First-principles data

We ran r2SCAN+D4 on LiSb3O4I2 in Amm2 (remark: doubtful: it includes the strain energy of another functional's geometry) and found that its formation energy is -1.35 eV per atom.
When SrAlSi in Cmcm is calculated with revTPSS (remark: doubtful: it includes the strain energy of another functional's geometry), the formation energy is -0.31 eV per atom.
We ran r2SCAN on MgHfAsP in P2/m and found that its formation energy is -0.99 eV per atom.
We ran PBEsol on VRu in Cmmm and found that its formation energy is -0.22 eV per atom.